DFT results

cobalt phosphoselenide (Pca21, no. 29) by DFT-PBEsol -> lowest optical phonon at the zone centre (negative if imaginary) 156.8 cm⁻¹
Ag2GeS3 (P21/c, no. 14) by DFT-PBEsol -> lowest optical phonon at the zone centre (negative if imaginary) 23.81 cm⁻¹
PdKH (Cmcm, no. 63) by MACE-MPA-0 (machine-learned potential) -> lowest optical phonon at the zone centre (negative if imaginary) 37.31 cm⁻¹
ZnAgMn (P4/nmm, no. 129) by DFT-PBEsol -> lowest optical phonon at the zone centre (negative if imaginary) 79.47 cm⁻¹
Ag2Au4Pd5 (P-1, no. 2) by DFT-PBEsol -> lowest optical phonon at the zone centre (negative if imaginary) 65.59 cm⁻¹
AlB3N2P2 (Cm, no. 8) by SevenNet-0+D3(BJ) (machine-learned potential) -> lowest optical phonon at the zone centre (negative if imaginary) 93.58 cm⁻¹
TiHf5N5 (C2/m, no. 12) by PET-OMAD-S (machine-learned potential) -> lowest optical phonon at the zone centre (negative if imaginary) 118.8 cm⁻¹
Mn4FePtNi4 (P4mm) by DFT-PBEsol -> lowest optical phonon at the zone centre (negative if imaginary) 74.07 cm⁻¹
Pd8Pt2Rh (C2/m, no. 12) by DFT-PBEsol -> lowest optical phonon at the zone centre (negative if imaginary) 93.79 cm⁻¹
Hf2Ga2Al (Fdd2) by DFT-PBEsol -> lowest optical phonon at the zone centre (negative if imaginary) 71.47 cm⁻¹
Sr3AsBi (Pmmn, no. 59) by DFT-PBEsol -> lowest optical phonon at the zone centre (negative if imaginary) 10.37 cm⁻¹
HfSbSe4 (C2/m, no. 12) by optB88-vdW -> lowest optical phonon at the zone centre (negative if imaginary) 29.75 cm⁻¹
Co3NiSiGe (Pmn21) by MACE-MPA-0 (machine-learned potential) -> lowest optical phonon at the zone centre (negative if imaginary) 109.9 cm⁻¹
InTeS2 (R-3m, no. 166) by DFT-PBEsol -> lowest optical phonon at the zone centre (negative if imaginary) 60.60 cm⁻¹
PtRhScY (P4mm, no. 99) by DFT-PBEsol -> lowest optical phonon at the zone centre (negative if imaginary) 88.83 cm⁻¹
In3Pd2Sr2 (C2/m, no. 12) by PET-MAD-S 1.6 (machine-learned potential) -> lowest optical phonon at the zone centre (negative if imaginary) 72.10 cm⁻¹
PdSrBa2 (Immm, no. 71) by DFT-PBEsol -> lowest optical phonon at the zone centre (negative if imaginary) 55.81 cm⁻¹
Al5NiPdSr (Imm2, no. 44) by DFT-PBEsol -> lowest optical phonon at the zone centre (negative if imaginary) 91.96 cm⁻¹
Co5Ni2 (C2/m) by DFT-PBEsol -> lowest optical phonon at the zone centre (negative if imaginary) 159.2 cm⁻¹
AlAuTa2 (P4/mmm, no. 123) by BEEF-vdW -> lowest optical phonon at the zone centre (negative if imaginary) 84.78 cm⁻¹
GaPd6Ca2 (C2/m, no. 12) by PET-MAD-S 1.6 (machine-learned potential) -> lowest optical phonon at the zone centre (negative if imaginary) 68.74 cm⁻¹
AlCu2Ca (R3m, no. 160) by SevenNet-0 (machine-learned potential) -> lowest optical phonon at the zone centre (negative if imaginary) 59.09 cm⁻¹
Ni2PdCo3 (P-6m2, no. 187) by PET-OMat-S (machine-learned potential) -> lowest optical phonon at the zone centre (negative if imaginary) 68.35 cm⁻¹
In2Ag8Mg (C2/m, no. 12) by PET-OMat-S (machine-learned potential) -> lowest optical phonon at the zone centre (negative if imaginary) 56.12 cm⁻¹